RPBE gives In$_{\mathrm{Sc}}$ in intermetallic Al$_{3}$Sc (#221) (remark: not checked against measurements) a formation energy relative to that of In's most stable site (extreme Al-rich limit, where a native defect costs no energy) of 0.49 eV, a formation energy relative to that of In's most stable site (extreme Sc-rich limit, where a native defect costs no energy) of 3.46 eV and a formation energy relative to that of In's most stable site (chemical potentials midway between their two extremes) of 1.97 eV.